{"compound": "La2Sc4Ge3O2", "space_group": "I4/mmm", "system": "(101) surface, 12.6 Å film", "method": "optPBE-vdW", "remark": "doubtful: it includes the strain energy of another functional's geometry", "specific surface energy [J/m^2]": 1.24}
{"compound": "AuRhO2", "space_group": "P63/mmc", "system": "(10-10) surface, 5.3 Å film", "method": "HSE06", "specific surface energy [J/m^2]": 1.11}
{"compound": "AgGaTe2", "space_group": "P21/c", "system": "(010) surface, 8.2 Å film", "method": "PBEsol", "specific surface energy [J/m^2]": 0.25}
{"compound": "Sc3Pt2Sn3", "space_group": "P-62m", "system": "(10-10) surface, 19.3 Å film", "method": "WC", "remark": "doubtful: it includes the strain energy of another functional's geometry", "specific surface energy [J/m^2]": 1.54}
{"compound": "tetragonal Br4Cl2PdRb2", "space_group": "I4/mmm", "system": "(101) slab, 17.6 Å film", "method": "PET-OMAD-S (machine-learned potential)", "specific surface energy [J/m^2]": 0.06}
{"compound": "tetragonal Rh3W", "space_group": "I4/mmm", "system": "(100) slab, 9.5 Å film", "method": "MACE-MPA-0 (machine-learned potential)", "specific surface energy [J/m^2]": 2.69}
{"compound": "SrAg2S2", "space_group": "P-3m1", "system": "(0001) surface, 20.7 Å film", "method": "PET-MAD-S 1.6 (machine-learned potential)", "specific surface energy [J/m^2]": 0.38}
{"compound": "orthorhombic AlLaPt", "space_group": "Pnma", "system": "(001) slab, 15.6 Å film", "method": "PBEsol", "specific surface energy [J/m^2]": 1.41}